According to N12, ScNi4Zn (F-43m) has a V/N of 12.4 Å^3/atom.
According to SevenNet-l3i5 (machine-learned potential), Ir4Ga3Ge (P4/mmm) (remark: without LO-TO splitting) has a maximum zone-center phonon frequency (no LO-TO splitting) of 242 cm⁻¹.
According to DFT-r2SCAN, cinnabar cadmium telluride (P3_121) (+2.4% biaxial strain in the (10-10) plane, other dimensions held) has a lowest ω_opt(Γ) (< 0 if imaginary) of 24.10 cm⁻¹.
At the B3PW91 level, Ga6NP5 (Pmm2) shows a calculated min. direct gap of 1.466 eV.
According to PET-OMat-S (machine-learned potential), Sc3VP4 (P3m1) (remark: without LO-TO splitting) has a maximum zone-center phonon frequency (no LO-TO splitting) of 358 cm⁻¹.
At the r²SCAN+D3(BJ) level, CdZn3Te2S2 (Amm2) shows a ΔEf of -0.68 eV/atom.
At the DFT-r2SCAN level, Hf2PdIn (P4/mmm) shows a product of resistivity and electron mean free path in the ab plane of 11.78 10⁻¹⁶ Ω m² and a ρλ along the c-axis of 13.49 10⁻¹⁶ Ω m².
At the BLYP level, SrCu2In2 (I4/mmm) (on the lattice of SrIr2In2) shows a density of states within about 0.2 eV of the Fermi energy of 0.541 states/eV per atom.
At the DFT-HSE06 level, GaAl5NAs5 (P3m1) shows a V/N of 20.7 Å^3/atom.
At the DFT-r2SCAN level, Cs2PbBr4 (C2/m) (+2% biaxial strain in the (010) plane) shows a lowest ω_opt(Γ) (< 0 if imaginary) of 35.08 cm⁻¹, an average electronic part of the relative permittivity of 3.291 and a static refractive index n(0) averaged over directions of 1.814.
According to DFT-HSE06, SnGe7 (R3) (remark: doubtful: it includes the strain energy of another functional's geometry) has a ΔEf of 0.18 eV/atom.
According to PBEsol+SOC, cubic tungsten trioxide (+3.6% biaxial strain in the (111) plane, other dimensions held) has a calculated E_gap of 0.28 eV. Measurements on WO3 (P21/c) find a band gap of 2.7 eV (n-type).